Simulation summary

Calculations on CoBN2 (P-6m2) with rev-vdW-DF2 yield a crystal density of 3.766 g/cc, a mean distance to the closest neighbouring atom of 1.629 Å, a lattice parameter along the a axis of 2.822 Å, a lattice constant c of 6.250 Å and an avg. NN distance at the Co site (3 neighbors) of 1.629 Å.
Calculations on CsBaI3 (Pnma) with DFT (PBEsol) yield a crystal density of 4.477 g/cc, a mean distance to the closest neighbouring atom of 3.494 Å, a lattice parameter along the a axis of 9.089 Å, a unit-cell edge length b of 5.249 Å, a lattice constant c of 20.24 Å and an avg. NN distance at the Ba site (6 neighbors) of 3.477 Å. As measured, CsBaI3 (phase not stated) has a density of 4.8 g/cm³ (single crystal, Eu-doped).
With DFT (PBE), we obtain for NaCl-type lanthanum monosulphide (under biaxial strain of +2% in the (001) plane) a crystal density of 5.400 g/cc, a mean distance to the closest neighbouring atom of 2.925 Å, a minimum distance from La to its nearest neighbors of 2.925 Å, a longest La–X distance (X = first-shell neighbor) of 2.998 Å and a perpendicular strain ε_⊥ along the (001) normal of -0.472 %. In the lab, unstrained LaS (Fm-3m) shows a density of 5.61 g/cm³ (x-ray).
Calculations on Al₃Cu₂ (P3̄m1) with DFT (PBE) yield a crystal density of 4.621 g/cc, a mean distance to the closest neighbouring atom of 2.475 Å, a lattice parameter along the a axis of 4.139 Å, a lattice constant c of 5.040 Å and an avg. NN distance at the Cu site (11 neighbors) of 2.635 Å. Experiment gives Al3Cu2 (P-3m1) a = 4.106, c = 5.094 Å (τ3).